Simulation summary

r²SCAN run on pyrochlore Sc2Si2O7, hydrogen at an interstitial site finished: binding energy of a single interstitial H atom = -3.06 eV, relaxation volume of one H interstitial = 5.3 Å^3, Δμ_tot of the cell upon incorporation of a single H atom = 1 Bohr magnetons
revTPSS run on TiCrIn5 [Cmmm, #65] finished: volumetric mass density = 7.77 g/cm^3, total density of states (TDOS) at EF = 0.58 per eV per atom
r²SCAN+rVV10 run on RbClO4 [P-3m1] finished: formation energy from the elements = -0.71 eV/atom [experimental value: RbClO4 (Pnma): formation enthalpy = -437.19 kJ/mol (298 K)]
r²SCAN run on BaPb3Co5Mn3F24(0 1 0) surface [P1, #1] (remark: may be polar) finished: surface energy = 0.41 J m-2
r²SCAN+U, scaled to measurement run on CsTlMgSnO4 [R3, #146] finished: photoluminescence (PL) emission energy of divalent manganese from r2SCAN with a Hubbard U correction = 2.41 eV
r²SCAN run on Ti7N8 [Cmmm, #65] finished: calculated band gap = 0.00 eV
r²SCAN+rVV10 run on Si6Se [Cmcm, #63] finished: volumetric mass density = 2.77 g/cm^3, energy relative to competing phases = 33 meV/atom, cohesive energy of the solid = 4.59 eV/atom
r²SCAN+rVV10 run on La4NiBi3S [R3m, #160] finished: compression modulus = 64 GPa